First-principles data

Compound; Space group; Functional; Lowest zone-center optical phonon frequency (negative if imaginary) [cm^-1]
Hg3 Mg5 S7 Se1; P3m1; PET-MAD-S 1.6 (machine-learned potential); 18.20
RhNi2Cu5; C2/m; MACE-MPA-0 (machine-learned potential); 103.7
Gd1 Ge1 Pd1; P6̄2m; r2SCAN meta-GGA; 82.09
Au4 Mg3; Immm; GGA-PBEsol; 54.82